Calculated properties

r2SCAN gives rutile germanium oxide a maximum M2 (longitudinal acoustic mode) of 2.22 10⁻¹⁵ s³/kg, a Brillouin figure (n⁷p²/ρv)_max of 194.4 10⁻⁹ m² s/kg, a mean refractive index change per unit pressure of -3.47 10⁻³ per GPa and a maximum stress-optic constant C of 3.74 per TPa.